First-principles data

Calculations on TmPd2Si (space group Pnma) with r2SCAN meta-GGA yield a real part of the dielectric function at 633 nm of 4.1 and an imaginary part of the dielectric constant at a wavelength of 633 nm of 22.
Calculations on CsYCoCl6 (cesium yttrium cobalt chloride) (space group C2, No. 5) with r²SCAN+U+rVV10 yield an E_hull of 53 meV atom⁻¹ and a ρ_calc of 2.81 g/cm3.
Calculations on KYFeCl6 (potassium yttrium iron chloride) (space group C2, No. 5) with r²SCAN+U+rVV10 yield an effective mass of electrons along the crystallographic b axis of 6.4 m_e, a conduction-band effective mass at 4° from the a axis of 7.3 m_e and a me* at 4° from the ab-plane normal of 25 m_e.
Calculations on Zr5CP3 (space group P63/mcm, No. 193) with r2SCAN meta-GGA yield a C11 of 341 GPa, a C12 of 95.6 GPa, a C13 of 79.8 GPa, a C33 of 261 GPa and a C44 of 71.2 GPa.
Calculations on NH4Cl·NH3 (space group Pca21) with r²SCAN+rVV10 yield an electron effective mass m* of 0.54 m_e.
Calculations on intermetallic TaFe2Ir (space group P4/mmm, No. 123) with r2SCAN meta-GGA yield an average interband contribution to Im(ε) in the 800–2500 nm range of 39.
With r2SCAN meta-GGA, we obtain for intermetallic HfAu8 (space group I4/mmm, No. 139) an ε″ (interband, 3 eV) of 15 and an ε″ (interband, 5 eV) of 7.3.
With r2SCAN meta-GGA, we obtain for intermetallic Fe5Rh (space group P4/mmm, No. 123) a reflectance at 450 nm of 54 %, a reflectance at 550 nm of 56 %, a reflectance at 633 nm of 54 % and a reflectance at 650 nm of 54 %.
Calculations on Sr2Fe(BO3)2 (space group C2/m, No. 12) with r²SCAN+U yield an electron effective mass m* of 2.50 m_e.
With r2SCAN meta-GGA, we obtain for ordered ScHf0.5Ti0.5As2 (space group P2/m, No. 10) an absolute local spin moment on Ti including SOC of 0.66 μ_B.
Calculations on Sr6SbS4 (space group Cmcm) with r²SCAN+rVV10 yield a theoretical E_gap of 0.00 eV.
Calculations on Rb2NaCrCl6 (rubidium sodium chromium chloride) (space group Fm-3m, No. 225) with r²SCAN+SOC yield a MAE density of -0.0042 MJ/m³ and a MCA energy of -0.0066 meV per magnetic atom.
Calculations on Cr4Mn2Ga3N3 (chromium manganese gallium nitride) (space group C2/c, No. 15) with r2SCAN meta-GGA yield a DOS at the Fermi level of 0.25 per eV per atom.
With r2SCAN meta-GGA, we obtain for ordered Sr0.5Ca0.5Si2 (space group I-4m2, No. 119) a real part of the dielectric function at 633 nm of -3.5 and an imaginary part of the dielectric constant at a wavelength of 633 nm of 11.
With r2SCAN meta-GGA, we obtain for intermetallic CaYPd4Sn2 (space group P-6m2, No. 187) a real part of the dielectric function at 633 nm of -4.6 and an imaginary part of the dielectric constant at a wavelength of 633 nm of 7.9.
Calculations on intermetallic La2RuCu3 (space group Cm, No. 8) with r2SCAN meta-GGA yield an average volume per atom of 19.9 Å³/atom.
With r2SCAN meta-GGA, we obtain for CuAu4Zn2Al (space group R-3m) an average interband contribution to Im(ε) in the 800–2500 nm range of 17.
With r²SCAN+SOC, we obtain for NaCdScF6 (space group P42nm) a r2SCAN-calculated gap including spin-orbit effects of 6.08 eV.
With r2SCAN meta-GGA, we obtain for Li3Bi2NpSe6 (lithium bismuth neptunium selenide) (space group C2/m, No. 12) an average net Bader charge per Li atom of 0.91 e, an average net Bader charge per Bi atom of 1.16 e, an average net Bader charge per Np atom of 1.80 e and an average net Bader charge per Se atom of -1.14 e.
Calculations on TiRuSi (space group Pnma) with r2SCAN meta-GGA yield an average net Bader charge per Ti atom of 1.47 e, an average net Bader charge per Ru atom of -1.39 e and an average net Bader charge per Si atom of -0.09 e.
With HSE06 hybrid DFT, we obtain for La4Sn2Si (lanthanum tin silicide) (space group C2/m, No. 12) a theoretical E_gap of 0.00 eV.
With r²SCAN+rVV10, we obtain for K2CdZr3S8 (potassium cadmium zirconium sulfide) (space group R3m, No. 160) a formation energy per atom of -1.62 eV/atom.
With r2SCAN meta-GGA, we obtain for Sm2ZrS5 (samarium zirconium sulfide) (space group Pnma, No. 62) a density of states effective mass for electrons of 0.71 m_e, a 300 K effective density of conduction-band states NC of 1.5e+19 per cm³, a gap to the next-higher conduction band of 0.41 eV, a hole mass of 0.67 m_e, a hole density-of-states effective mass of 0.64 m_e and an effective density of states at the valence band edge at 300 K of 1.3e+19 per cm³.
Calculations on AgGaO2 (space group Pna21) with r²SCAN shifted to the HSE06 gap yield a theoretical absorption threshold measured from the band-gap energy of 0.11 eV, a direct absorption onset at α = 10 μm⁻¹ of 3.75 eV, a direct optical absorption coefficient α at λ = 589 nm of 2.8 per μm and a η_max of an ideal 0.5 μm thick solar cell (direct transitions only) of 21.7 %.
With HSE06 hybrid DFT, we obtain for FrRb2H3 (francium rubidium hydride) (space group P-3m1, No. 164) a theoretical E_gap of 3.23 eV.
Calculations on RhPtGe2 (rhodium platinum germanide) (space group P21/m, No. 11) with r2SCAN meta-GGA yield a C44 of 83.0 GPa, a C55 of 98.0 GPa, a C66 of 85.6 GPa, a C15 of 0.5 GPa, a C25 of -2.8 GPa and a C35 of 1.8 GPa.
With r2SCAN meta-GGA, we obtain for PbTc2O6 (lead technetium oxide) (space group R-3m, No. 166) a total DOS at the Fermi energy calculated with SOC of 0.20 per eV per atom.
With r²SCAN+U, we obtain for Ba4FeIr2O10 (space group Cmc21) an average volume per atom of 14.9 Å³/atom.
With r²SCAN+U+rVV10, we obtain for CoBrF2 (space group C2/m, No. 12) a formation energy per atom of -1.56 eV/atom.
Calculations on Sc2AuAlC (scandium gold aluminum carbide) (space group P4/mmm, No. 123) with r2SCAN meta-GGA yield an average interband contribution to Im(ε) in the 800–2500 nm range of 27.
Calculations on Sr2Pt3ZnSi4 (strontium platinum zinc silicide) (space group P-4m2, No. 115) with r2SCAN meta-GGA yield a reflectance at 450 nm of 46 %, a reflectance at 550 nm of 53 %, a reflectance at 633 nm of 62 % and a reflectance at 650 nm of 62 %.
With r²SCAN shifted to the HSE06 gap+SOC, we obtain for PbLaInCl6 (space group P-31c) a refractive index for 589 nm light polarised normal to the c axis of 1.96 and an index of refraction along c at a wavelength of 589 nm of 1.91.